DFT results

With r2SCAN+rVV10, we obtain for Pa<sub>6</sub>P<sub>2</sub>Te<sub>3</sub>S (space group C2/m) a ρλ product along the least favorable axis of 25.3 ×10⁻¹⁶ Ω m².

Calculations on LaYAg (space group I4mm) with r2SCAN yield a ρλ product along the least favorable axis of 34.4 ×10⁻¹⁶ Ω m² and a spin polarization of the current of -19 %.